Calculated properties

Within TASK, interstitial H near the SiO2/Si(111) interface (z = 2.0 Å into a-SiO2 (z = 0 at interface 2), nearest bonded atoms 1 O at q = +1 and 1 H at q = -1) (remark: one site in one model; shallow levels aren't counted; the defect moves or rebonds away from this site) is found to have a charge state of lowest formation energy with EF at the silicon valence band edge of 1 e and an equilibrium charge state at EF = EC in Si of -1 e.